Calculated properties

Ba3Er2Cu2PtO10 [C2/m]
functional: r²SCAN
Cu-site m_spin magnitude (incl. SOC, excl. 4f moments): 0.61 μB

La2PdCuSi2 [P-6m2]
functional: r²SCAN
N_5d(EF) of La in states/(eV·La atom): 0.28
N_4f(EF) of La in states/(eV·La atom): 0.049
N_4d(EF) of Pd in states/(eV·Pd atom): 0.15
N_3d(EF) of Cu in states/(eV·Cu atom): 0.099
N_3p(EF) of Si in states/(eV·Si atom): 0.38

ZrTa2Te6 [C2/m]
functional: r2SCAN+rVV10
Drude plasma frequency: 3.35 eV
root-mean-square Fermi velocity: 4.49 ×10⁵ m/s
ρλ: 20.8 ×10⁻¹⁶ Ω m²
minimum unscreened plasma frequency: 1.63 eV
maximum plasma energy ħω_p: 4.04 eV
resistivity × MFP along the best axis: 14.8 ×10⁻¹⁶ Ω m²

Y3IrAu2In3 [P-62m]
functional: r²SCAN
principal component of the electric field gradient at the yttrium site: 1.57 ×10²¹ V/m²
Y-site field-gradient asymmetry parameter: 0.97
principal component of the electric field gradient at the indium site: 1.35 ×10²¹ V/m²
In-site field-gradient asymmetry parameter: 0.77
In NQCC (absolute value): 25.3 MHz
frequency of the uppermost In NQR line: 4.00 MHz